Formula	Space group	Method	Remark	Enthalpy of mixing ΔH_mix from the I4/mmm end members Ir4Rh3 and Ir4Ag3 [meV atom⁻¹]
RhAg2Ir4	Cmcm, no. 63	r2SCAN+SOC	doubtful: it includes the strain energy of another functional's geometry	115.3
RhAg5Ir8	Amm2, no. 38	r2SCAN+SOC	doubtful: it includes the strain energy of another functional's geometry	63.32